First-principles data

[PBEsol] anti-rutile Ti2N, uniaxially strained by -1.5% along [110]: lowest q = 0 optical phonon frequency ν_opt (minus sign if imaginary) = 78.04 cm⁻¹
[PET-OMat-S (machine-learned potential)] Cd3HgTl4Cl4 (space group I-42m), +1.2% biaxial strain in the (001) plane: lowest q = 0 optical phonon frequency ν_opt (minus sign if imaginary) = -41.00 cm⁻¹
[PBEsol] Al8CoNb2 (space group P4/mmm, tetragonal): lowest q = 0 optical phonon frequency ν_opt (minus sign if imaginary) = 119.3 cm⁻¹, phonon contribution to the basal-plane electrical resistivity at 300 K = 33.32 μΩ-cm, phonon-limited electrical resistivity ρ_c at 300 K = 52.08 μΩ-cm, λ_e-ph = 0.787, average distance an electron travels between collisions at 300 K = 4.113 nm
[HSE06] ZnRb4P2 (space group R-3m, rhombohedral): lowest q = 0 optical phonon frequency ν_opt (minus sign if imaginary) = 39.11 cm⁻¹
[HSE06] PtLa2Te (space group R-3m, rhombohedral): lowest q = 0 optical phonon frequency ν_opt (minus sign if imaginary) = 67.57 cm⁻¹
[PBEsol] Sc3CoPd2 (space group P4/mmm): lowest q = 0 optical phonon frequency ν_opt (minus sign if imaginary) = 78.12 cm⁻¹
[HSE06] Ru2SrGeAs (space group I4mm, tetragonal): lowest q = 0 optical phonon frequency ν_opt (minus sign if imaginary) = 118.8 cm⁻¹
[r²SCAN+D3(BJ)-ATM] BeCdO2 (space group I-42d), at 12 GPa: lowest q = 0 optical phonon frequency ν_opt (minus sign if imaginary) = 127.8 cm⁻¹, ε_∞ (isotropic average) = 4.207, long-wavelength index of refraction (isotropic average) = 2.051, birefringence (n_e − n_o) = -0.002